With transition-state theory on CCSD(T)//PBE0-D3(BJ), we obtain for the gas-phase reaction InH3 → InH + H2 (remark: not checked against measurements) a log10 of the first-order rate coefficient at the high-pressure limit, in s⁻¹, at 200 °C of -9.7, a log10 of the first-order rate coefficient at the high-pressure limit, in s⁻¹, at 300 °C of -5.6 and a log10 of the first-order rate coefficient at the high-pressure limit, in s⁻¹, at 400 °C of -2.6.
Calculations on the gas-phase reaction GeCl3(NMe2) → GeHCl3 + MeN=CH2 with transition-state theory on CCSD(T)//PBE0-D3(BJ) (remark: not checked against measurements) yield a log10 of the first-order rate coefficient at the high-pressure limit, in s⁻¹, at 200 °C of -21.5, a log10 of the first-order rate coefficient at the high-pressure limit, in s⁻¹, at 300 °C of -15.4 and a log10 of the first-order rate coefficient at the high-pressure limit, in s⁻¹, at 400 °C of -11.1.
Calculations on the gas-phase reaction Hf(NMe2)(OMe)3 → HfH(OMe)3 + MeN=CH2 with transition-state theory on CCSD(T)//PBE0-D3(BJ) (remark: not checked against measurements; the saddle lies below the separated products) yield a log10 of the first-order rate coefficient at the high-pressure limit, in s⁻¹, at 200 °C of -7.7, a log10 of the first-order rate coefficient at the high-pressure limit, in s⁻¹, at 300 °C of -4.2 and a log10 of the first-order rate coefficient at the high-pressure limit, in s⁻¹, at 400 °C of -1.7.
With transition-state theory on ωB97M-V, we obtain for the gas-phase reaction BH2(iBu) → BH3 + Me2C=CH2 (remark: not checked against measurements; the saddle lies below the separated products) a log10 of the first-order rate coefficient at the high-pressure limit, in s⁻¹, at 200 °C of 3.6, a log10 of the first-order rate coefficient at the high-pressure limit, in s⁻¹, at 300 °C of 5.9 and a log10 of the first-order rate coefficient at the high-pressure limit, in s⁻¹, at 400 °C of 7.4.
Calculations on the gas-phase reaction PbH2 → Pb + H2 with transition-state theory on r²SCAN-D4//PBE0-D3(BJ) (remark: not checked against measurements; the products need a change of spin) yield a log10 of the first-order rate coefficient at the high-pressure limit, in s⁻¹, at 200 °C of 4.0, a log10 of the first-order rate coefficient at the high-pressure limit, in s⁻¹, at 300 °C of 5.6 and a log10 of the first-order rate coefficient at the high-pressure limit, in s⁻¹, at 400 °C of 6.7.
With transition-state theory on r²SCAN-D4//PBE0-D3(BJ), we obtain for the gas-phase reaction AlH2(NiPr2) → AlH2(NHiPr) + propene (remark: not checked against measurements) a log10 of the first-order rate coefficient at the high-pressure limit, in s⁻¹, at 200 °C of -17.5, a log10 of the first-order rate coefficient at the high-pressure limit, in s⁻¹, at 300 °C of -12.1 and a log10 of the first-order rate coefficient at the high-pressure limit, in s⁻¹, at 400 °C of -8.2.
Calculations on the gas-phase reaction Ta(NtBu)H(NEt2)2 → Ta(NtBu)(NEt2) + HNEt2 with transition-state theory on ωB97M-V//PBE0-D3(BJ) (remark: not checked against measurements; the saddle lies below the separated products) yield a log10 of the first-order rate coefficient at the high-pressure limit, in s⁻¹, at 200 °C of -16.9, a log10 of the first-order rate coefficient at the high-pressure limit, in s⁻¹, at 300 °C of -10.4 and a log10 of the first-order rate coefficient at the high-pressure limit, in s⁻¹, at 400 °C of -6.3.
Calculations on the gas-phase reaction SiH3(NEt2) → SiH4 + EtN=CHMe with transition-state theory on ωB97M-V//PBE0-D3(BJ) (remark: not checked against measurements) yield a log10 of the first-order rate coefficient at the high-pressure limit, in s⁻¹, at 200 °C of -20.1, a log10 of the first-order rate coefficient at the high-pressure limit, in s⁻¹, at 300 °C of -14.2 and a log10 of the first-order rate coefficient at the high-pressure limit, in s⁻¹, at 400 °C of -10.1.
Calculations on the gas-phase reaction SiH3(NEt2) → SiH(NEt2) + H2 with transition-state theory on ωB97M(2)//PBE0-D3(BJ) (remark: not checked against measurements) yield a log10 of the first-order rate coefficient at the high-pressure limit, in s⁻¹, at 200 °C of -15.7, a log10 of the first-order rate coefficient at the high-pressure limit, in s⁻¹, at 300 °C of -10.6 and a log10 of the first-order rate coefficient at the high-pressure limit, in s⁻¹, at 400 °C of -7.0.
Calculations on the gas-phase reaction TaF4(NiPr2) → TaF4(NHiPr) + propene with transition-state theory on r²SCAN-D4//PBE0-D3(BJ) (remark: not checked against measurements) yield a log10 of the first-order rate coefficient at the high-pressure limit, in s⁻¹, at 200 °C of -11.1, a log10 of the first-order rate coefficient at the high-pressure limit, in s⁻¹, at 300 °C of -6.7 and a log10 of the first-order rate coefficient at the high-pressure limit, in s⁻¹, at 400 °C of -3.6.
Calculations on the gas-phase reaction Ga(OEt)3 → GaH(OEt)2 + MeCHO with transition-state theory on ωB97M-V//PBE0-D3(BJ) (remark: not checked against measurements) yield a log10 of the first-order rate coefficient at the high-pressure limit, in s⁻¹, at 200 °C of -3.2, a log10 of the first-order rate coefficient at the high-pressure limit, in s⁻¹, at 300 °C of -0.2 and a log10 of the first-order rate coefficient at the high-pressure limit, in s⁻¹, at 400 °C of 1.9.
With transition-state theory on r²SCAN-D4//PBE0-D3(BJ), we obtain for the gas-phase reaction Ga(OEt)3 → Ga(OH)(OEt)2 + C2H4 (remark: not checked against measurements) a log10 of the first-order rate coefficient at the high-pressure limit, in s⁻¹, at 200 °C of -12.4, a log10 of the first-order rate coefficient at the high-pressure limit, in s⁻¹, at 300 °C of -7.7 and a log10 of the first-order rate coefficient at the high-pressure limit, in s⁻¹, at 400 °C of -4.4.